compound, space group, case, theory, remark, result
wurtzite boron nitride, -, "point defect Cl_{N}, 1 of 36 replaced", SevenNet-l3i5+D3(BJ) (machine-learned potential), -, substitution energy 4.58 eV
Ba2SrCr2O8, R3m, -, DFT (PBEsol), -, density of states within about 0.4 eV of the Fermi level 0.391 states/eV per atom; spin polarisation near the Fermi level 97.89 %; largest spin moment on one atom 0.792 μB
NbCo5, "F-43m, no. 216", "point defect Ta_{Nb}, 1 of 4 replaced", HISS, "doubtful: the cells may be in different spin or electronic states, so their differences needn't come from the stated change", density of states within about 0.4 eV of the Fermi level 0.392 states/eV per atom; spin polarisation near the Fermi level -10.57 %; net spin moment of the cell 29.68 μB; largest spin moment on one atom 2.014 μB
Cd3Zn2Se2Te3, "Imm2, no. 44", "(100) surface, 4.3 Å slab", optB88-vdW, doubtful: it includes the strain energy of another functional's geometry, surface energy 0.32 J/m²
FrPbBi, "Imm2, no. 44", -, HSE06 hybrid DFT, -, computed band gap 0.96 eV
Co4AgSe8, "I-4m2, no. 119", "neutral point defect v_{Se} (3-fold site), calculated in a cell of 26 atoms", DFT-LDA, -, density of states within about 0.4 eV of the Fermi level 0.721 states/eV per atom
SrCaAuAl, Amm2, "(010) surface, 4.4 Å film", r2SCAN+SOC, doubtful: it includes the strain energy of another functional's geometry, surface energy 0.60 J/m²
RaSr2S3, "P-3m1, no. 164", "(11-20) surface, 8.7 Å slab", DFT (PBEsol), -, surface energy 0.74 J/m²
VIrCoGa, "F-43m, no. 216", "point defect Pd_{Co}, 1 of 8 replaced", DFT (PBEsol), -, density of states within about 0.4 eV of the Fermi level 0.713 states/eV per atom; spin polarisation near the Fermi level 44.43 %; net spin moment of the cell 16.62 μB; largest spin moment on one atom 1.395 μB
CoAlSi, "F-43m, no. 216", "point defect Ga_{Co}, 1 of 8 replaced", HSE12, -, density of states within about 0.4 eV of the Fermi level 0.361 states/eV per atom
Cs4TeHI, I4mm, -, r2SCAN+D3(BJ)-ATM, -, computed widest gap near the Fermi level 2.479 eV; computed gap between filled and empty levels 2.479 eV
InGa3N3As, "Cm, no. 8", "(010) surface, 3.5 Å slab", r2SCAN+D4, -, ionization potential 5.63 eV